Simulation summary

MnCoO4 in Pmc21 by r²SCAN+U+rVV10 -> elastic constant (C11) 356 GPa, elastic constant (C12) 84.1 GPa, elastic constant (C13) 22.1 GPa, elastic constant (C22) 348 GPa, elastic constant (C23) 21.3 GPa, elastic constant (C33) 48.2 GPa
NiCrGe in P-62m by DFT-r2SCAN -> elastic constant (C11) 235 GPa, elastic constant (C12) 85.6 GPa, elastic constant (C13) 105 GPa, elastic constant (C33) 219 GPa, elastic constant (C44) 86.4 GPa
GaLa2Se in Cmcm by r²SCAN+rVV10 -> elastic constant (C11) 105 GPa, elastic constant (C12) 40.1 GPa, elastic constant (C13) 54.3 GPa, elastic constant (C22) 113 GPa, elastic constant (C23) 32.1 GPa, elastic constant (C33) 106 GPa
Mg2PdIn8 in P4/mmm by DFT-r2SCAN -> elastic constant (C11) 71.3 GPa, elastic constant (C12) 40.5 GPa, elastic constant (C13) 45.1 GPa, elastic constant (C33) 67.4 GPa, elastic constant (C44) 13.1 GPa, elastic constant (C66) 12.4 GPa